Calculated properties

crystal	symmetry	case	theory	remark	b(⁹¹Zr) (axial hf coupling, A∥ = a + 2b) [MHz]
HZO	No. 7	Ag substituting for Hf, polar orthorhombic phase, Hf and Zr in alternate (001) planes, charge 0, spin 1/2, about C1 symmetry, nucleus: Zr with 7 O at 2.09 to 2.26 Å, 2.09 Å from the atom with the most spin	DD-PBE0 on HSE06 geometries	hardly checked against measurements for such a metal; the isotropic part lacks core polarization	-0.80
monoclinic ZrO2	P21/c	Al on Zr's site next to Sc on Zr's site, charge -1, spin 1/2, about C1 symmetry, nucleus: Zr with 7 O at 2.06 to 2.31 Å, 4.01 Å from the atom with the most spin	PBEsol on HSE06 geometries	this charge is never the stable one; the isotropic part lacks core polarization	-0.23
α-quartz silica	No. 154	Cu-Zr pair (Cu_i–Zr_Si), charge 0, spin 1/2, about C1 symmetry, nucleus: Zr with 4 O at 1.93 to 2.00 Å and 1 Cu at 2.61 Å, part of the defect, 2.61 Å from the atom with the most spin	r²SCAN on HSE06 geometries	hardly checked against measurements for such a metal; this charge is never the stable one; the isotropic part lacks core polarization; in a test radical the isotropic part was over 25% off the all-electron value	-10.2
aluminum nitride	-	vacancy-Zr pair (V_N–Zr_Al), charge +1, spin 1/2, about Cs symmetry, nucleus: Zr with 4 N at 2.04 to 2.79 Å, part of the defect and with the most spin	PBEsol on HSE06 geometries	hardly checked against measurements for such a metal; the orbital term is left out, and may be large; the isotropic part lacks core polarization	16.3
orthorhombic hafnium oxide	No. 29	Zr substituting for Hf, charge -1, spin 1/2, about C1 symmetry, nucleus: Zr with 7 O at 2.10 to 2.29 Å, part of the defect and with the most spin	DD-PBE0 on HSE06 geometries	hardly checked against measurements for such a metal; the electron may be partly the host's own; the orbital term is left out, and may be large; the isotropic part lacks core polarization	-18.7
zircon-type ZrSiO4	-	N-Al pair (N_O–Al_Si), charge +3, spin 1/2, about C1 symmetry, nucleus: Zr with 8 O at 2.08 to 2.65 Å, 3.44 Å from the atom with the most spin	r²SCAN on HSE06 geometries	the isotropic part lacks core polarization; in a test radical the isotropic part was over 25% off the all-electron value	-1.85